DFT results

Mn2FeIn (F-43m, no. 216)
functional: PET-OMat-S (machine-learned potential)
remark: not the ground state
mean atomic volume: 14.2 A^3/atom

CsCu2BiCl6 (R-3, no. 148), under an applied pressure of 1 GPa
functional: r²SCAN
mean atomic volume: 31.6 A^3/atom